Computed values

compound & system & theory & remark & computed energy gap [eV] \\
\hline
3R-stacked bilayer MoSe2 (AbA BcB) & stacking sequence read from the bottom up, capital letters denote anions & optB86b-vdW & not checked against measurements & 1.2 \\